Computed values

crystal; space group; system; method; remark; specific surface energy [J/m^2]
(1 1 0)-oriented NaSi2N3 surface; Cmc21; -; r2SCAN+rVV10; -; 1.74
(0 1 0)-oriented olivine-type Ca2GeO4 surface; -; -; r²SCAN; -; 1.13
(0001)-oriented Na2BaMnV2O8 surface; P-3; -; r2SCAN+U; -; 0.70
(1 1 2)-oriented TaNi5Zn2 surface; I4/mmm; non-spin-polarized; r²SCAN; -; 2.39
(2 1 1)-oriented Zr2Si surface; I4/mcm; -; r2SCAN+rVV10; -; 2.29
Pd2Pt; P-3m1; (10-10) surface; r²SCAN; -; 1.81
(1 0 3)-oriented Sb4Se3S3 surface; P21/m; -; r2SCAN+rVV10; -; 0.26
(0 0 1)-oriented Ti2Mn4Al3 surface; I4/mmm; -; r²SCAN; -; 1.40
(1 0 0)-oriented TlSe-type TlInSe2 surface; -; -; r²SCAN; -; 0.20
(0 1 0)-oriented O3-type Na3BiNi2O6 surface; -; -; r2SCAN+U; -; 1.09
(1 0 0)-oriented KNa2CuO2 surface; I4mm; -; r²SCAN; -; 0.50
Cu2CdGeTe4; I-42m; (001) surface; r²SCAN; may be polar; 0.77
(1 0 4)-oriented La2IrPd3Ge4 surface; P4mm; -; r²SCAN; -; 1.27
(2 2 1)-oriented ScNbRu2 surface; Fm-3m; -; r2SCAN+rVV10; -; 2.97
ThAs; Fm-3m; (100) surface; r²SCAN; -; 0.85
(0 1 5)-oriented Cr3B4 surface; Immm; -; r²SCAN; -; 2.61